{"formula": "wurtzite AlN", "sg": "P63mc", "case": "Si on Al's site next to Zr on Al's site, charge 0, spin 1, about C1 symmetry, nucleus: Al with 4 N at 1.87 to 1.92 Å, 2.88 Å from the atom with the most spin", "xc": "r²SCAN on HSE06 geometries", "quadrupole coupling constant CQ(²⁷Al) [MHz]": -2.09, "net spin within the atom's Voronoi cell [electrons]": 0.052}
{"formula": "corundum (Al2O3)", "case": "Y–Zn defect pair (Y_Al–Zn_Al), charge 0, spin 1/2, about C1 symmetry, nucleus: Al with 6 O at 1.85 to 1.96 Å, 1.92 Å from the atom with the most spin", "xc": "PBEsol on HSE06 geometries", "quadrupole coupling constant CQ(²⁷Al) [MHz]": 2.64, "net spin within the atom's Voronoi cell [electrons]": -0.002}